Computed values

At the r2SCAN meta-GGA level, Cu1 Te4 Zn3 (P-43m) (biaxially strained by +1% in the (110) plane) shows an average DOS within approximately ±0.2 eV of the Fermi level of 0.508 states/eV per atom, a strain energy per atom of 1.312 meV per atom and a mean in-plane normal stress in the tension-positive convention of 0.755 GPa.

According to SG4, Al1 Zn1 (I4$_1$/amd) has an average DOS within approximately ±0.2 eV of the Fermi level of 0.311 states/eV per atom, a ⟨v$_F$⟩ of 15.03 10⁵ m/s, a Drude ħω_p (rms average over x, y and z) of 11.52 eV, a basal-plane Drude plasma energy ħω_p of 11.72 eV, a c-axis unscreened plasma energy of 11.11 eV and a bulk resistivity × MFP, directional mean of 5.980 10⁻¹⁶ Ω m².

At the optB88-vdW level, Re1 Se1 Te1 (Pm) shows an average DOS within approximately ±0.2 eV of the Fermi level of 0.303 states/eV per atom.

According to DFT-LDA, Ru1 V2 (P-3m1) has an average DOS within approximately ±0.2 eV of the Fermi level of 0.603 states/eV per atom.